The reaction N-H* + PH3 → N-PH2* + H2 on a-Si2N2O with NH2, OH and NH surface densities of 1.7, 3.4 and 3.4 nm⁻² (1.18 nm² cell) was studied in r²SCAN+rVV10 (remark: its edge-sharing tetrahedra may be unusually reactive; one patch of a glass that a learned potential made; the slab has a lower form), where its final-state (FS) bond length of the new P–N bond equals 1.71 Å.